First-principles data

| compound | case | functional | remark | result |
|---|---|---|---|---|
| α-cristobalite SiO2(101) with 4.9 single silanols per nm² | reaction O-SiMe3* + O3 → O-SiMe2(OOOMe)* (oxidant's insertion; following O-H* + SiMe3(NMe2) → O-SiMe3* + HNMe2; the grafted Si is bonded to one O of the surface), 1.63 nm² cell | transition-state theory on HSE06-D3(BJ)//r2SCAN+rVV10 | not checked against measurements; one determinant describes ozone poorly | log10 of the rate of crossing the barrier in s⁻¹ (from the gas at 1 Torr, per free site, 100 °C) -13.4; log10 of the rate of crossing the barrier in s⁻¹ (from the gas at 1 Torr, per free site, 200 °C) -10.3; log10 of the rate of crossing the barrier in s⁻¹ (from the gas at 1 Torr, per free site, 300 °C) -8.2; log10 of the rate of crossing the barrier in s⁻¹ (from the gas at 1 Torr, per free site, 400 °C) -6.8; log10 of the rate constant of crossing the barrier in s⁻¹ (from the adsorbed state, 100 °C) -6.0; log10 of the rate constant of crossing the barrier in s⁻¹ (from the adsorbed state, 200 °C) -2.4 |
| Si(100)-(2×1), with one F on each dimer atom | etch step F2(g) → F (on a further Si) + F (on its neighbour Ge and a further Si), with the surface's Ge-Si parted (the first reaction of F2 near the Si-Ge back bond of (*Ge)2SiF2; once the site has reacted with 1 F2; Ge in place of two of the site's Si neighbours), 1.18 nm² cell | transition-state theory on RPBE//r2SCAN+rVV10 | r2SCAN+rVV10 missed its lab check on barriers; another bond may react more easily; the saddle may be that of another motion | log10 of the rate of crossing the barrier in s⁻¹ (from the gas at 1 Torr, per free site, 25 °C) -1.8; log10 of the rate of crossing the barrier in s⁻¹ (from the gas at 1 Torr, per free site, 250 °C) 0.4; log10 of the rate of crossing the barrier in s⁻¹ (from the gas at 1 Torr, per free site, 600 °C) 1.8 |